CaFCl in P4/nmm, neutral Cl interstitial, under +0.75% of biaxial strain in the (001) plane, 24-atom cell, from the pure elements by MACE-MPA-0 (machine-learned potential) → defect formation energy 2.71 eV
WMoN2 in P3m1, neutral Mo vacancy (site 1 of 2), 32-atom cell, from the pure elements by DFT-PBE → defect formation energy 0.40 eV
Na₂PtC₂ in No. 164, v_Pt×, 30-atom cell, from the pure elements by DFT (r2SCAN) → defect formation energy 1.84 eV
GeSi₁₅ in No. 8, v_Si× (site 8 of 15), 48-atom cell, Si-rich by MACE-MPA-0 (machine-learned potential) → defect formation energy 2.34 eV
Hf₂CuAl₃ in No. 166, v_Al×, 24-atom cell, from the pure elements by DFT-PBE → defect formation energy 2.60 eV
IrO2 in P42/mnm, neutral Ir vacancy, 24-atom cell, Ir-rich by DFT-PBE → defect formation energy 2.81 eV
Nb₂W₂Se₅Te₃ in No. 156, v_Se× (site 3 of 5), 36-atom cell, from the pure elements by rev-vdW-DF2 → defect formation energy 3.49 eV
Zr₃Mo₃Bi₂ in No. 155, Cᵢ×, 32-atom cell, from the pure elements by DFT-PBE → defect formation energy 0.56 eV
GeSi9 in R3m, neutral Si vacancy (site 6 of 9), 40-atom cell, Ge-rich by PET-OMAD-S (machine-learned potential) → defect formation energy 3.02 eV
PtNiSi in No. 119, v_Ni×, 24-atom cell, from the pure elements by DFT-PBE → defect formation energy 1.13 eV
Ge₃Si₃N₈ in No. 174, v_N× (next to 3 Ge), 28-atom cell, from the pure elements by DFT-PBEsol (remark: doubtful) → defect formation energy 3.13 eV
GeSb2Se4 in R3m, neutral Sb vacancy (site 2 of 2), 28-atom cell, from the pure elements by rev-vdW-DF2 → defect formation energy 1.06 eV